{"formula": "Y2Pt2Te", "sg": "P-6m2, hexagonal", "xc": "DFT (PBEsol)", "remark": "doubtful: two programs disagree under PBEsol", "resistivity times mean free path, ρλ (along c) [10⁻¹⁶ Ω m²]": 22.58}
{"formula": "Pt2Zn2Ge", "sg": "P-3m1, trigonal", "xc": "r2SCAN meta-GGA", "resistivity times mean free path, ρλ (along c) [10⁻¹⁶ Ω m²]": 15.43}
{"formula": "BaAuSi", "sg": "P6_3/mmc, hexagonal", "xc": "r2SCAN meta-GGA", "resistivity times mean free path, ρλ (along c) [10⁻¹⁶ Ω m²]": 64.04}
{"formula": "TaRu5", "sg": "P4/mmm, tetragonal", "xc": "DFT (PBEsol)", "resistivity times mean free path, ρλ (along c) [10⁻¹⁶ Ω m²]": 11.70}
{"formula": "AlVGe", "sg": "P4/nmm, tetragonal", "xc": "r2SCAN meta-GGA", "resistivity times mean free path, ρλ (along c) [10⁻¹⁶ Ω m²]": 42.12}
{"formula": "HfCu2Si2", "sg": "I4/mmm, tetragonal", "xc": "r2SCAN meta-GGA", "resistivity times mean free path, ρλ (along c) [10⁻¹⁶ Ω m²]": 35.42}
{"formula": "V2WTa2", "sg": "R-3m", "case": "on the lattice of V2WMo2", "xc": "DFT (PBEsol)", "resistivity times mean free path, ρλ (along c) [10⁻¹⁶ Ω m²]": 4.935}
{"formula": "YGa2Si2", "sg": "P-3m1, trigonal", "xc": "DFT (PBEsol)", "remark": "doubtful", "resistivity times mean free path, ρλ (along c) [10⁻¹⁶ Ω m²]": 38.32}